Simulation summary

Calculations on H-doped Rh(111) (one substitutional dopant, site 4.3 Å below the surface) (H sits at the side of the vacancy, whose formation is included) with BEEF-vdW on rescaled rev-vdW-DF2 geometries (remark: the same calculation in rev-vdW-DF2 missed its lab check on pure metals) yield a substitution energy (H taken from gaseous ½ H2, Rh returned to solid Rh) of 1.98 eV.
Calculations on Cr substitutional at the Te site of freestanding single-layer 2H-MoTe2 with HSE06 (remark: r2SCAN+rVV10 and HSE06 give different structures; such sites, shapes and spins missed their lab check) yield a d_min(Cr–Mo) in charge state -1 of 2.75 Å and a Q_B(Cr) at q = -1 of 0.51 e.
Calculations on BH2 adsorbed on Mo(110) with an F precoverage of 7.1 nm⁻² (1.12 nm² cell) with optB88-vdW//rev-vdW-DF2 (remark: the same calculation in rev-vdW-DF2 missed its lab check on clean surfaces; the layer rearranges into a higher form than its reference, and a lower one may exist) yield a reaction energy of formation from gaseous BH3 and gaseous H2 of -1.77 eV and an adsorption energy relative to that on the clean surface (positive = destabilized) of 0.54 eV.
Calculations on the dissociation step O2(ad) → 2 O(ad) on tetragonal MoSi2(112) with Si termination and 12.1 × 10¹⁴ preadsorbed O atoms per cm² (1.24 nm² cell) with optB88-vdW//rev-vdW-DF2 (remark: the same calculation in rev-vdW-DF2 missed its lab check on clean surfaces' barriers; the layer has a lower arrangement that the search missed; the surface itself rearranges; the layer rearranges into a higher form than its reference, and a lower one may exist; may include a further rebuilding of the surface; the path may rise further; any barrier to entering the layer is left out; only an estimate, as no saddle converged) yield a transition-state energy relative to the gas-phase reactant of -2.26 eV.
Calculations on an O atom (bonded to 1 Ga and 3 Zn; 3.22 Å from the defect) at an O vacancy holding one H (charge +1; as H on metal; the missing O was bonded to 1 In, 2 Ga and 1 Zn; nearest metals Ga at 2.0 Å, Ga at 2.2 Å, Zn at 2.2 Å, In at 2.6 Å and Ga at 2.9 Å) in a-In–Ga–Zn–O with cation ratio In:Ga:Zn = 2:3:1 with r²SCAN (remark: not checked against measurements; a learned potential made the glass; includes a lasting rearrangement of the glass; without the cell's charged background, about 0.2 eV higher per unit of positive charge; with the core hole its sign may differ) yield an initial-state O 1s binding energy relative to the average for oxygen in the defect-free film of 0.71 eV and a ΔE_B(O 1s, initial state) with respect to the same site in the defect-free cell of 0.10 eV.
With LDA, we obtain for wurtzite GaN with Er on 8.33% of the cation sites (stress-free, one quasi-random Ga44Er4N48 cell, single domain) (remark: not checked against measurements) a piezoelectric tensor element e33 of 1.11 C/m2, a piezoelectric tensor element e31 of -0.52 C/m2, a piezoelectric tensor element e15 of -0.32 C/m2 and a substrate-clamped piezoelectric coefficient (e31,f) of -0.89 C/m2.
Calculations on one N atom replacing one O atom in amorphous In-Zn oxide (In:Zn atomic ratio 2:1) (at an O site originally bonded to Zn at 2.07 Å, Zn at 2.10 Å, In at 2.17 Å, In at 2.32 Å) with DD-PBE0 (remark: a learned potential made the glass; not checked against measurements, and a related check on crystals missed; one site in one model) yield an energy change on filling the oxygen vacancy from ½N2 (charge +2 before and -1 after, Fermi level at the conduction band edge, negative if favourable) of 1.38 eV.
Calculations on an H atom (of a hydroxyl; nearest O at 0.978 and 1.87 Å; its O has In at 2.12 Å (which has 6 O), In at 2.12 Å (5 O), In at 2.38 Å (6 O)) at interstitial H (charge +1; as a hydroxyl; nearest metals In at 2.3 Å, In at 2.6 Å, Zn at 2.6 Å, In at 2.6 Å and In at 2.8 Å) in a-In–Ga–Zn–O with cation ratio In:Ga:Zn = 4:1:1 with HSE06 on r2SCAN geometries (remark: such values missed their lab check, which had only other elements; a learned potential made the glass) yield a nuclear quadrupole coupling constant C_Q of ²H of 0.258 MHz and a quadrupolar asymmetry parameter η_Q of 0.07.
With rev-vdW-DF2//r2SCAN+rVV10, we obtain for phenol adsorbed on pristine Cu(111) (0.88 nm² cell) (remark: this method missed its lab check on desorption) an E_ads of the molecule (negative = bound) of -0.66 eV.
Calculations on an unsupported ultrathin film of rutile-phase SnO2 (P42/mnm) consisting of 6 cation planes parallel to (101) (with 1 × (3 O replaced by 2 N) on each face per 27 Å² cell) with r2SCAN+rVV10 (remark: not checked against measurements) yield a surface stress component parallel to the 4.75 Å lattice vector (positive = tensile) of -5.46 N/m, a surface stress perpendicular to the 4.75 Å cell edge (tensile positive) of 1.87 N/m and an abs. shear surface stress (along the 4.75 Å cell axis) of 0.69 N/m.
With HISS, we obtain for a Pt interstitial defect (Pt_i) in 4H-silicon carbide (net spin 0 μB at charge 0 and 1 μB at charge -1) (remark: such values missed their lab check) an E_rel (q = 0, from the q = -1 geometry) of 0.86 eV, a HR factor, q = 0, starting at the q = -1 geometry of 27, a ħΩ (charge 0, 0/-1 configuration coordinate) of 30 meV, a ħΩ (charge -1, 0/-1 configuration coordinate) of 31 meV and a FWHM at 0 K of the luminescence from hole capture by a centre of charge -1 of 0.39 eV.
Calculations on the AlCl* → Al* + Cl* step on the (110) surface of NiAl with mixed Al/Ni termination with optB88-vdW//rev-vdW-DF2 (remark: this method puts whole depositions too far uphill) yield a reaction energy at infinite separation of the adsorbed species of 1.10 eV.